Computed values

silver aluminum fluoride Ag5AlF8 (C2/m) by DFT-LDA → calculated minimum direct energy gap 0.418 eV
ordered Si0.5Ge0.5 (P21), -3% uniaxial strain along [100] by r2SCAN meta-GGA → calculated minimum direct energy gap 1.075 eV
Ga7PSb6 (I-4m2) by HSE06 hybrid DFT → calculated minimum direct energy gap 0.723 eV
ordered Ga0.2Al0.8N (Immm), -3% uniaxial strain along [010] by HSE06 hybrid DFT → calculated minimum direct energy gap 4.638 eV
WAlO4 (C2/m), +1% biaxial strain in the (010) plane, other dimensions held by r2SCAN meta-GGA → calculated minimum direct energy gap 1.418 eV
barium calcium phosphide BaCa2P2 (P-3m1), +3% uniaxial strain along [11-20] by HSE06 hybrid DFT → calculated minimum direct energy gap 2.295 eV, strain energy per atom 4.580 meV atom⁻¹, uniaxial stress (tension positive) 1.631 GPa
CdZnTe2 (R3m), +6.75% shear strain between [1-100] and [0001] by DFT-LDA → calculated minimum direct energy gap 0.435 eV
KVOBr3Cl (P1) by HSE06 hybrid DFT → calculated minimum direct energy gap 2.052 eV